{"compound": "single Co adatom on uncoated AlN(10-10)", "method": "transition-state theory on PBEsol with r²SCAN+rVV10's prefactor", "remark": "the same calculation in r2SCAN+rVV10 missed its lab check on barriers; assumes that the spin changes freely along the path; functionals disagree on its spin", "rate per path of hopping in the second easiest direction (25 °C) [s⁻¹]": 2.2e-17, "rate per path of hopping in the second easiest direction (100 °C) [s⁻¹]": 1.7e-11, "rate per path of hopping in the second easiest direction (250 °C) [s⁻¹]": 9.3e-05, "rate per path of hopping in the second easiest direction (400 °C) [s⁻¹]": 0.50}
{"compound": "single Ga adatom on uncoated GaN(10-10)", "method": "transition-state theory on HSE06//r²SCAN+rVV10 with r²SCAN+rVV10's prefactor", "remark": "the same calculation in r2SCAN+rVV10 missed its lab check on barriers", "rate per path of hopping in the second easiest direction (25 °C) [s⁻¹]": 2.8e-07, "rate per path of hopping in the second easiest direction (100 °C) [s⁻¹]": 0.0020, "rate per path of hopping in the second easiest direction (250 °C) [s⁻¹]": 47, "rate per path of hopping in the second easiest direction (400 °C) [s⁻¹]": 13000}